1. CaFCl (#129), -1.5% biaxial strain in the (001) plane: DFT-LDA (remark: without LO-TO splitting) highest zone-center phonon frequency 366 cm⁻¹
2. Sn2Ge2P2IBr, freestanding sheet, +0.75% biaxial strain in its plane: HSE06 hybrid DFT (remark: doubtful) ionization potential 5.52 eV
3. EuMg2Sb2 (#164), on the lattice of CaMg2Sb2: r2SCAN meta-GGA largest spin moment on one atom 6.568 μB
4. La2GeBr2, freestanding sheet: r2SCAN meta-GGA theoretical smallest direct gap 0.748 eV
5. CsRb (#123), -2.4% biaxial strain in the (001) plane: DFT (PBE) (remark: doubtful) volume 103.7 Å³ per atom
6. cubic VN: DFT (PBEsol) (remark: without LO-TO splitting) highest zone-center phonon frequency 393 cm⁻¹
7. HfMoN2 (P-6m2): DFT (PBE) formation energy -0.90 eV per atom
8. Na3Cl2Br (#187): HSE06+D3(BJ) theoretical smallest direct gap 5.225 eV
9. CdZnSn2O6 (R3), -0.75% biaxial strain in the (10-10) plane: DFT (PBEsol) energy relative to the unstrained cell 1.113 meV/atom, mean in-plane stress, positive in tension -1.649 GPa
10. In2GeSiO7 (#8), -3% uniaxial strain along [100]: DFT (PBEsol) (remark: doubtful) hole mass (harmonic mean over directions) 1.991 m_e, energy relative to the unstrained cell 3.808 meV/atom
11. Ti2NbMoN4 (#156), +1% uniaxial strain along [1-100], other dimensions held: PW91 density of states within about 0.2 eV of the Fermi level 0.662 states/eV per atom
12. Ni2AgSn (Fm-3m), +0.8% biaxial strain in the (111) plane: r2SCAN meta-GGA volume 14.5 Å³ per atom
13. Sn3GeO4 (Cm): vdW-DF2 (remark: doubtful: it includes the strain energy of another functional's geometry) formation energy -1.21 eV per atom
14. CoZn (#187): MACE-MPA-0 (machine-learned potential) volume 12.3 Å³ per atom
15. Hf2CoPt3Si4 (#21): MACE-MPA-0 (machine-learned potential) formation energy -0.78 eV per atom
16. rock-salt LiCl: PBE+SOC formation energy -1.93 eV per atom [observed: formation enthalpy -408 kJ/mol (cubic)]
17. Sc2Ge2Te5 (#164), -1.5% uniaxial strain along [1-100]: rev-vdW-DF2 volume 28.3 Å³ per atom
18. MnRuCo2Ni4 (#25): PET-OMat-S (machine-learned potential) volume 11.5 Å³ per atom
19. Co (Fm-3m): r2SCAN meta-GGA bulk modulus 216 GPa [observed: bulk modulus 187 GPa (fcc)]
20. W2SO9 (#65): r2SCAN meta-GGA (remark: doubtful) density of states within about 0.4 eV of the Fermi level 0.115 states/eV per atom
21. WTe2, freestanding sheet, +1% biaxial strain in its plane: r2SCAN meta-GGA theoretical smallest direct gap 1.024 eV
22. InGaSb2 (#156): r2SCAN meta-GGA volume 32.1 Å³ per atom
23. VTiO4 (#65), on the lattice of GeTiO4: DFT (PBE) density of states within about 0.2 eV of the Fermi level 0.517 states/eV per atom, spin polarisation near the Fermi level 99.77 %, largest spin moment on one atom 0.761 μB
24. Ni3Al4 (C2/m), -0.8% uniaxial strain along [100]: DFT (PBEsol) density of states within about 0.2 eV of the Fermi level 0.488 states/eV per atom, energy relative to the unstrained cell 0.057 meV/atom, uniaxial stress, positive in tension -0.259 GPa